NbInTlCsTe4 (I222) | PET-OMat-S+D3(BJ) (machine-learned potential) | atomic volume 37 Å³ per atom
Ta4CN3 (Pmm2) | DFT-HSE06 (remark: doubtful: it includes the strain energy of another functional's geometry) | formation energy from the elements -1.1 eV atom⁻¹
B-Ta2O5 (C2/c), -1% biaxial strain in the (001) plane | DFT-r2SCAN | largest O–ligand distance in the first coordination shell 2.170 Å | ε_zz (z normal to the (001) plane) 0.791 %
MoTaNb2 (C2/m) | DFT-r2SCAN | mean bond length between the Ta site and its 8 nearest neighbours 2.823 Å